## tetragonal CrCuAl<sub>2</sub> in P4/mmm, V<sub>Cr</sub> (q = 0), 32-site supercell
HSEsol results
electronic density of states near the Fermi level (within about 0.4 eV): 0.283 states/eV per atom
degree of spin polarisation around E<sub>F</sub>: 4.99 %
net μ<sub>spin</sub> per cell: 20.14 μ_B
maximum spin magnetic moment on a single atom: 3.378 μ_B

## MnPt2Al4 in R-3m, (10-11) surface, 10.8 Å film
LDA results
remark: doubtful: it includes the strain energy of another functional's geometry
surface energy: 2.02 J m⁻²

## monoclinic Au<sub>4</sub>Ag in C2/m, (1 1 0) facet, 10.3 Å thick film
rMS-RPBEl results
WF: 4.71 eV

## trigonal W<sub>2</sub>TiSi<sub>2</sub>C<sub>5</sub> in P3m1, Ga<sub>Si</sub> (site 2 of 2), 1 out of 8
r²SCAN results
a-axis lattice constant: 3.164 angstrom
unit-cell edge length c: 13.88 angstrom
mean dopant-site bond length (CN = 4): 2.057 angstrom
ΔV<sub>atom</sub>/V<sub>atom</sub>: 1.058 %